Computed values

r²SCAN+rVV10 gives the band of the O-H stretch of hydrogen-bonded OH bonded to Si (the highest in wavenumber of 3 such; one mode per cell) at the reacting site before the step O-H* + (O)2Hf(NEtMe)2* → (O)3Hf(NEtMe)* + HNEtMe (earlier: Hf(NEtMe)4 binds at O-H and loses NEtMe as HNEtMe, then the grafted group loses NEtMe as HNEtMe to another O-H) on amorphous SiO2 with 4.1 OH per nm² (1.5 nm² cell) (remark: such values missed their lab check in r2SCAN+rVV10; one small patch, and a learned potential made the glass) a harmonic frequency of 3639 cm⁻¹ and a harmonic wavenumber with deuterium substituted for hydrogen of 2654 cm⁻¹.